Computed values

With r2SCAN meta-GGA, we obtain for F4 K1 (P4/mbm, tetragonal) an energy above hull of 75 meV/atom, a cohesive energy of 2.06 eV/atom and a density of 2.33 g/cm³.